According to r2SCAN, YRuP (Pnma) has an average atomic basin volume of yttrium from Bader analysis of 14.1 Å^3, an average atomic basin volume of ruthenium from Bader analysis of 18.8 Å^3 and an average atomic basin volume of phosphorus from Bader analysis of 18.2 Å^3. According to r2SCAN, BaMg$_9$Zn$_3$ (C2/m) has a 5p-projected electron count per Ba site in the occupied bands of 6.0, a mean energy of the filled barium 5p states measured from the Fermi level of -13.61 eV, a 3d-projected electron count per Zn site in the occupied bands of 10 and a mean energy of the filled zinc 3d states measured from the Fermi level of -7.41 eV.